Calculated properties

According to r2SCAN, kesterite-type Cu2ZnGeS4 has a splitting of the top two valence bands of 0.03 eV.